Relaxed structures from a DFT study of HfHCpCl adsorbed on Hf/N-terminated HfN(100)

They can include metastable forms and reference structures, such as a clean host or a free molecule. Learned potentials proposed many of the starting structures, and made any amorphous part.

A slab (C5ClH6Hf41N40), relaxed in rev-vdW-DF2 with the first 40 atoms held:
93
Lattice="10.1277 0 0 0 10.1277 0 0 0 25" pbc="T T F"
N 0.01 0 6
Hf 5.074 0 6
N 3.048 1.013 6
Hf 8.112 1.013 6
Hf 1.023 2.026 6
N 6.087 2.026 6
Hf 4.061 3.038 6
N 9.125 3.038 6
N 2.035 4.051 6
Hf 7.099 4.051 6
Hf 0.01 5.064 6
N 5.074 5.064 6
Hf 3.048 6.077 6
N 8.112 6.077 6
N 1.023 7.089 6
Hf 6.087 7.089 6
N 4.061 8.102 6
Hf 9.125 8.102 6
Hf 2.035 9.115 6
N 7.099 9.115 6
Hf 0.01 0 8.265
N 5.074 0 8.265
Hf 3.048 1.013 8.265
N 8.112 1.013 8.265
N 1.023 2.026 8.265
Hf 6.087 2.026 8.265
N 4.061 3.038 8.265
Hf 9.125 3.038 8.265
Hf 2.035 4.051 8.265
N 7.099 4.051 8.265
N 0.01 5.064 8.265
Hf 5.074 5.064 8.265
N 3.048 6.077 8.265
Hf 8.112 6.077 8.265
Hf 1.023 7.089 8.265
N 6.087 7.089 8.265
Hf 4.061 8.102 8.265
N 9.125 8.102 8.265
N 2.035 9.115 8.265
Hf 7.099 9.115 8.265
N 3.049 1.004 10.549
Hf 8.115 0.984 10.522
Hf 1.018 2.008 10.515
Hf 4.064 3.034 10.524
Hf 7.106 4.059 10.526
Hf 0.004 5.083 10.524
Hf 3.04 6.077 10.513
Hf 6.107 7.092 10.526
Hf 2.018 9.107 10.519
Hf 5.082 10.118 10.516
N 0.012 0 10.559
N 6.094 2.024 10.559
N 9.126 3.03 10.558
N 2.03 4.047 10.559
N 5.074 5.066 10.553
N 8.117 6.082 10.57
N 1.017 7.094 10.589
N 4.061 8.099 10.566
Hf 9.132 8.103 10.622
N 7.101 9.106 10.563
Hf 3.059 1.01 12.694
Hf 6.079 2.025 12.705
Hf 9.133 3.025 12.692
Hf 2.05 4.035 12.703
Hf 5.059 5.053 12.699
Hf 4.061 8.095 12.71
Hf 0.035 0.022 12.815
N 8.11 1.028 12.799
N 1.038 2.042 12.796
N 7.095 4.025 12.832
N 0.02 5.02 12.801
Hf 8.1 6.036 12.798
Hf 1.065 7.059 12.812
N 6.059 7.066 12.806
N 9.129 8.12 12.807
N 2.066 9.115 12.793
Hf 7.062 9.123 12.807
N 5.069 10.123 12.846
N 4.063 3.029 12.854
N 3.057 6.065 12.857
H 7.429 8.915 14.771
H 7.742 5.077 15.031
Hf 9.136 8.028 15.012
Cl 0.129 0.078 15.443
H 0.272 5.18 15.589
C 8.252 5.866 15.604
C 9.643 5.846 15.993
H 6.525 7.038 16.442
C 7.584 6.796 16.474
C 9.805 6.771 17.061
C 8.538 7.343 17.361
H 0.617 7.012 17.553
H 8.344 8.104 18.114

A slab (C5ClH6Hf41N40), relaxed in rev-vdW-DF2 with the first 40 atoms held:
93
Lattice="10.1277 0 0 0 10.1277 0 0 0 25" pbc="T T F"
N 0.01 0 6
Hf 5.074 0 6
N 3.048 1.013 6
Hf 8.112 1.013 6
Hf 1.023 2.026 6
N 6.087 2.026 6
Hf 4.061 3.038 6
N 9.125 3.038 6
N 2.035 4.051 6
Hf 7.099 4.051 6
Hf 0.01 5.064 6
N 5.074 5.064 6
Hf 3.048 6.077 6
N 8.112 6.077 6
N 1.023 7.089 6
Hf 6.087 7.089 6
N 4.061 8.102 6
Hf 9.125 8.102 6
Hf 2.035 9.115 6
N 7.099 9.115 6
Hf 0.01 0 8.265
N 5.074 0 8.265
Hf 3.048 1.013 8.265
N 8.112 1.013 8.265
N 1.023 2.026 8.265
Hf 6.087 2.026 8.265
N 4.061 3.038 8.265
Hf 9.125 3.038 8.265
Hf 2.035 4.051 8.265
N 7.099 4.051 8.265
N 0.01 5.064 8.265
Hf 5.074 5.064 8.265
N 3.048 6.077 8.265
Hf 8.112 6.077 8.265
Hf 1.023 7.089 8.265
N 6.087 7.089 8.265
Hf 4.061 8.102 8.265
N 9.125 8.102 8.265
N 2.035 9.115 8.265
Hf 7.099 9.115 8.265
Hf 5.077 0.013 10.512
Hf 8.105 1.038 10.522
Hf 1.007 2.033 10.517
Hf 4.082 3.045 10.526
Hf 10.115 5.063 10.518
Hf 3.059 6.076 10.525
Hf 6.088 7.072 10.525
N 4.063 8.107 10.549
Hf 9.118 8.1 10.515
Hf 2.033 9.117 10.524
N 0.001 0.005 10.553
N 3.045 1.02 10.556
N 6.09 2.03 10.562
N 9.127 3.043 10.561
N 2.034 4.053 10.558
Hf 7.104 4.054 10.622
N 5.08 5.06 10.567
N 8.106 6.073 10.591
N 1.022 7.085 10.565
N 7.097 9.119 10.564
Hf 3.036 1.01 12.7
Hf 2.027 4.053 12.693
Hf 1.027 7.107 12.713
Hf 4.054 8.125 12.693
Hf 7.098 9.125 12.704
Hf 0.013 10.126 12.699
N 5.067 0.001 12.842
N 8.12 0.998 12.799
N 1.043 2.02 12.799
Hf 6.057 1.998 12.806
N 4.022 3.04 12.808
Hf 9.153 3.03 12.817
N 7.111 4.039 12.807
N 0.032 5.082 12.79
Hf 5.039 5.092 12.796
N 3.028 6.091 12.832
Hf 8.129 6.125 12.813
N 6.07 7.131 12.804
N 9.125 8.117 12.858
N 2.032 9.123 12.854
H 6.229 2.377 14.771
Hf 7.055 4.115 15.012
H 4.179 5.66 15.022
Cl 9.264 3.057 15.445
C 5.052 5.322 15.599
H 6.373 7.149 15.614
C 6.156 6.16 16.006
H 4.351 3.345 16.41
C 5.059 4.169 16.457
C 6.827 5.5 17.072
C 6.145 4.284 17.354
H 7.722 5.859 17.576
H 6.434 3.548 18.1

A slab (C5ClH6Hf41N40), relaxed in rev-vdW-DF2 with the first 40 atoms held:
93
Lattice="10.1277 0 0 0 10.1277 0 0 0 25" pbc="T T F"
N 0.01 0 6
Hf 5.074 0 6
N 3.048 1.013 6
Hf 8.112 1.013 6
Hf 1.023 2.026 6
N 6.087 2.026 6
Hf 4.061 3.038 6
N 9.125 3.038 6
N 2.035 4.051 6
Hf 7.099 4.051 6
Hf 0.01 5.064 6
N 5.074 5.064 6
Hf 3.048 6.077 6
N 8.112 6.077 6
N 1.023 7.089 6
Hf 6.087 7.089 6
N 4.061 8.102 6
Hf 9.125 8.102 6
Hf 2.035 9.115 6
N 7.099 9.115 6
Hf 0.01 0 8.265
N 5.074 0 8.265
Hf 3.048 1.013 8.265
N 8.112 1.013 8.265
N 1.023 2.026 8.265
Hf 6.087 2.026 8.265
N 4.061 3.038 8.265
Hf 9.125 3.038 8.265
Hf 2.035 4.051 8.265
N 7.099 4.051 8.265
N 0.01 5.064 8.265
Hf 5.074 5.064 8.265
N 3.048 6.077 8.265
Hf 8.112 6.077 8.265
Hf 1.023 7.089 8.265
N 6.087 7.089 8.265
Hf 4.061 8.102 8.265
N 9.125 8.102 8.265
N 2.035 9.115 8.265
Hf 7.099 9.115 8.265
Hf 5.091 0.002 10.525
Hf 0.997 2.018 10.522
Hf 4.063 3.032 10.515
Hf 7.1 4.029 10.518
Hf 0.002 5.048 10.517
Hf 3.046 6.074 10.524
Hf 6.087 7.1 10.525
N 4.056 8.104 10.549
Hf 9.118 8.124 10.527
Hf 2.022 9.118 10.512
N 0.005 0.004 10.562
N 3.044 1.01 10.564
Hf 8.109 1.018 10.622
N 6.09 2.02 10.591
N 9.12 3.041 10.561
N 2.03 4.042 10.554
N 5.078 5.064 10.565
N 8.11 6.075 10.558
N 1.015 7.086 10.556
N 7.103 9.121 10.568
Hf 3.038 1.012 12.704
Hf 2.037 4.054 12.699
Hf 5.056 5.069 12.713
Hf 8.11 6.069 12.693
Hf 1.025 7.078 12.7
Hf 4.038 8.095 12.693
N 8.123 1.025 12.807
N 1.037 2.034 12.799
Hf 6.038 2.043 12.812
Hf 9.133 3.067 12.816
N 7.081 4.074 12.79
N 0.015 5.085 12.799
N 6.072 7.069 12.832
N 9.123 8.063 12.808
N 2.034 9.109 12.842
Hf 7.071 9.08 12.796
Hf 0.037 10.099 12.807
N 5.032 10.111 12.803
N 4.045 3.039 12.858
N 3.039 6.073 12.854
H 9.781 0.141 14.772
Hf 8.045 0.972 15.012
H 6.497 8.228 15.03
Cl 9.107 3.179 15.445
H 5.006 0.298 15.604
C 6.832 9.103 15.605
C 5.993 0.083 16.001
H 8.804 8.404 16.43
C 7.981 9.114 16.469
C 6.649 0.759 17.067
C 7.862 0.077 17.358
H 6.288 1.658 17.563
H 8.595 0.37 18.108
